First-principles data

Formula & System & Theory & Remark & net spin magnetic moment in charge state 0 [μ_B] & d$_{min}$ of the N atom (bond to Hf, q = 0) [Å] & IAO partial charge on N (charge state 0) [e] & max. Hirshfeld spin per atom (N, q = 0) [μ_B] \\
\hline
V_O–N complex near the a-HfO$_{2}$/a-SiO$_{2}$ interface & 2.0 Å into the amorphous HfO2 from interface 1 & DFT-HSE06 & one site in one model & 1 & 2.184 & -0.74 & 0.65 \\